Simulation summary

compound & system & method & shortest Cu-Al distance from the solute [Å] & Voronoi volume of the Cu solute [Å³] \\
\hline
fcc Al Σ7 (321)[-111] symmetrical tilt boundary containing Cu & site of lowest segregation energy, one solute atom per 1.19 nm² & r2SCAN & 2.51 & 14.7 \\